First-principles data

trigonal In3GaPAs3 (space group P3m1, #156), (11-20) face, 10.5 Å film by PET-OMAD-S (machine-learned potential) -> E_surf 0.5 J/m^2
tetragonal MgTiCuIn (space group P4mm, #99), (110) face, 8.5 Å film by HSE (remark: doubtful: it includes the strain energy of another functional's geometry) -> E_surf 1.2 J/m^2
tetragonal Ta4Co5 (space group I4/mmm, #139), (100) face, 12.0 Å film by EAM (force field) -> E_surf 2.3 J/m^2
SrCd2 (space group Imma), (110) surface, 8.5 Å film by MACE-MPA-0 (machine-learned potential) -> E_surf 0.6 J/m^2
monoclinic LiVSi2O6 (space group C2/c, #15), (110) face, 12.5 Å film by CHGNet 0.3.0 (machine-learned potential) -> E_surf 0.5 J/m^2
monoclinic AgSbS2 (space group P2/c, #13), (001) face, 10.8 Å film by r²SCAN -> E_surf 0.2 J/m^2
Zn2VO4 (space group C2/m), (100) surface, 5.1 Å film by GGA-PBEsol -> E_surf 0.6 J/m^2
tetragonal VO2 (space group I4/m, #87), (100) face, 5.0 Å film by LDA (remark: doubtful: it includes the strain energy of another functional's geometry) -> E_surf 0.7 J/m^2
TaMoNiAl (space group F-43m), (110) surface, 10.8 Å film by r²SCAN -> E_surf 2.3 J/m^2
tetragonal Pd2Te (space group I4/mmm, #139), (001) face, 8.2 Å film by r²SCAN -> E_surf 1.0 J/m^2
tetragonal ordered Ba2As0.5P0.5 (space group P4/mmm, #123), (101) face, 17.6 Å film by MACE-MPA-0 (machine-learned potential) -> E_surf 0.2 J/m^2
L12-ordered Au3Cu, (311) face, 4.8 Å film by EAM (force field) -> E_surf 1.4 J/m^2
trigonal CsMgTlCl6 (space group P312, #149), (11-20) face, 6.6 Å film by LDA (remark: doubtful: it includes the strain energy of another functional's geometry) -> E_surf 0.2 J/m^2
TiVC2 (space group P63/mmc), (11-20) surface, 6.0 Å film by GGA-PBEsol -> E_surf 3.4 J/m^2
LaY5Sb6 (space group C2/m), (010) surface, 19.6 Å film by LDA (remark: doubtful: it includes the strain energy of another functional's geometry) -> E_surf 1.3 J/m^2
hexagonal InGa4Bi (space group P6/mmm, #191), (11-20) face, 9.5 Å film by PET-OMat-S (machine-learned potential) -> E_surf 0.3 J/m^2